First-principles data

tetragonal YTi2Co3 (P4/mmm, No. 123)
functional: MACE-MPA-0 (machine-learned potential)
second-order elastic constant C44: 34.12 GPa
Poisson's ratio (Hill): 0.336
speed of sound (longitudinal, polycrystalline): 5.289 km s⁻¹
polycrystalline transverse sound velocity: 2.631 km s⁻¹
θD^el: 356.6 K

hexagonal Y3Pt2AuZn3 (P-62m, No. 189)
functional: MACE-MPA-0 (machine-learned potential)
second-order elastic constant C44: 44.50 GPa
Poisson's ratio (Hill): 0.333
speed of sound (longitudinal, polycrystalline): 3.713 km s⁻¹
polycrystalline transverse sound velocity: 1.857 km s⁻¹
θD^el: 226.9 K

ScPO3 (R3m)
functional: SOGGA11
second-order elastic constant C44: 7.68 GPa
Poisson's ratio (Hill): 0.384
speed of sound (longitudinal, polycrystalline): 5.963 km s⁻¹
polycrystalline transverse sound velocity: 2.584 km s⁻¹
θD^el: 348.5 K

tetragonal Ca2Pd4AgSb3 (P-4m2, No. 115)
functional: MACE-MPA-0 (machine-learned potential)
second-order elastic constant C44: 15.88 GPa
Poisson's ratio (Hill): 0.411

rhombohedral Ge2Si7C (R3m, No. 160)
functional: PET-OMAD-S (machine-learned potential)
second-order elastic constant C44: 45.44 GPa
Poisson's ratio (Hill): 0.270
Vickers hardness (empirical model): 7.580 GPa
speed of sound (longitudinal, polycrystalline): 7.063 km s⁻¹
polycrystalline transverse sound velocity: 3.965 km s⁻¹
θD^el: 497.6 K

tetragonal ZnGa2SiAs4 (I-42m, No. 121)
functional: rVV10
second-order elastic constant C44: 51.47 GPa
Poisson's ratio (Hill): 0.234
speed of sound (longitudinal, polycrystalline): 4.919 km s⁻¹
polycrystalline transverse sound velocity: 2.898 km s⁻¹
θD^el: 334.6 K

Ga3Al2PSb4 (R3m)
functional: SevenNet-l3i5 (machine-learned potential)
second-order elastic constant C44: 18.57 GPa
Poisson's ratio (Hill): 0.311
Vickers hardness (empirical model): 2.994 GPa
speed of sound (longitudinal, polycrystalline): 3.943 km s⁻¹
polycrystalline transverse sound velocity: 2.063 km s⁻¹
θD^el: 226.7 K

tetragonal Ag3SiTe4 (I-42m, No. 121)
functional: MACE-MPA-0 (machine-learned potential)
second-order elastic constant C44: 13.39 GPa
Poisson's ratio (Hill): 0.374
speed of sound (longitudinal, polycrystalline): 2.853 km s⁻¹
polycrystalline transverse sound velocity: 1.281 km s⁻¹
θD^el: 135.8 K

rhombohedral SrCaZrPbO6 (R3, No. 146)
functional: r2SCAN
second-order elastic constant C44: 66.49 GPa
highest Γ-point phonon frequency of the simulation cell: 710.5 cm^-1
Poisson's ratio (Hill): 0.295
speed of sound (longitudinal, polycrystalline): 6.046 km s⁻¹
polycrystalline transverse sound velocity: 3.262 km s⁻¹
θD^el: 449.4 K

trigonal Co7Pd4Ni3 (P3m1, No. 156)
functional: EAM (force field)
second-order elastic constant C44: 50.06 GPa
Poisson's ratio (Hill): 0.346

hexagonal Nb2CSi (P63/mmc, No. 194)
functional: PET-OMAD-S (machine-learned potential)
second-order elastic constant C44: 172.8 GPa
Poisson's ratio (Hill): 0.276
speed of sound (longitudinal, polycrystalline): 7.023 km s⁻¹
polycrystalline transverse sound velocity: 3.909 km s⁻¹
θD^el: 541.5 K

rhombohedral Ca4Zn2Al (R-3m, No. 166)
functional: PET-MAD-S 1.6 (machine-learned potential)
second-order elastic constant C44: 21.65 GPa
Poisson's ratio (Hill): 0.214
speed of sound (longitudinal, polycrystalline): 4.600 km s⁻¹
polycrystalline transverse sound velocity: 2.775 km s⁻¹
θD^el: 300.0 K